DFT results

Sc2Au (Pnma), (101) surface by r²SCAN => work function 3.58 eV
La2SnTe(110) surface (P4/mmm, No. 123) by r²SCAN+rVV10 => work function 3.54 eV